First-principles data

Calculations on a nanosheet of WSeTe (No. 164) (3L) with rev-vdW-DF2 yield an average nearest-neighbor distance of 2.617 angstrom, a geometric thickness (center to center of the outermost atoms) of 17.05 angstrom and a mean layer spacing of 6.725 angstrom. With SevenNet-0 (machine-learned potential), we obtain for the (101) surface of Ni2B (I4/mcm) (8.1 Å film) a γ_surf of 2.0 J m⁻².